Simulation summary

Within PBEsol, ordered Al0.5Ga0.5P0.5As0.25Sb0.25 [Pmm2] (remark: without LO-TO splitting) is found to have a highest zone-center phonon of 411 cm⁻¹.
Within r2SCAN, BrFK2 [R-3m] (remark: without LO-TO splitting) is found to have a highest zone-center phonon of 181 cm⁻¹.
AgCo2Ni3 [P4/mmm] (under biaxial strain of +1.5% in the (001) plane) was studied in r2SCAN (remark: without LO-TO splitting), where its highest zone-center phonon equals 268 cm⁻¹.
AuCsRbSb [P21/m] was studied in SevenNet-0+D3(BJ) (machine-learned potential) (remark: doubtful: it relaxed to a cell whose proportions differ from the given one's by over 8%; without LO-TO splitting), where its highest zone-center phonon equals 172 cm⁻¹.
As2Li2NaY [P-3m1] was studied in PBEsol (remark: without LO-TO splitting), where its highest zone-center phonon equals 414 cm⁻¹.
Within PBEsol, D023 InPd3 (+2% [001] uniaxial strain, lateral dimensions fixed) (remark: without LO-TO splitting) is found to have a highest zone-center phonon of 197 cm⁻¹.
Within WC, Pd5Pt [P4/mmm] (remark: without LO-TO splitting) is found to have a highest zone-center phonon of 232 cm⁻¹.
Na2NiO2Se2Sr2 [I4/mmm] was studied in PET-OMat-S (machine-learned potential) (remark: without LO-TO splitting), where its highest zone-center phonon equals 417 cm⁻¹.